First-principles data

Task: estimate the r2SCAN+rVV10 result for AlSrSiH [P3m1, #156].
Answer: formation energy -0.54 eV per atom

Q: What does r²SCAN give for intermetallic LiSc2Ru [Fm-3m, #225]?
A: The formation energy is -0.34 eV per atom.

Task: estimate the r²SCAN result for Zn3Ta2O8 [C2/c].
Answer: formation energy -2.44 eV per atom

Q: What does r2SCAN+rVV10 give for inverse perovskite PbBa3O [Pm-3m, #221]?
A: The formation energy is -1.65 eV per atom.